{"formula": "cubic SrTiO3", "sg": "Pm-3m", "case": "Ag on Ti's site", "xc": "r2SCAN meta-GGA", "Bader charge of the Ag atom (defect charge +1) [e]": 1.58, "Bader charge of the Ag atom (defect charge 0) [e]": 1.44, "Bader charge of the Ag atom (defect charge -1) [e]": 1.30, "Bader charge of the Ag atom (defect charge -2) [e]": 1.06, "Bader charge of the Ag atom (defect charge -3) [e]": 0.73}
{"formula": "YAG (Y3Al5O12)", "case": "point defect Ag_{i}", "xc": "r2SCAN meta-GGA", "remark": "the guest may have taken a host atom's site", "Bader charge of the Ag atom (defect charge -1) [e]": -0.64}